crystal & space group & functional & remark & highest optical phonon frequency at Γ [cm-1] \\
\hline
VAl$_2$ & #65 & HSE12s & without LO-TO splitting & 410 \\
Al3BP2As2 & Pmm2 & GFN1-xTB (tight binding) & without LO-TO splitting & 564 \\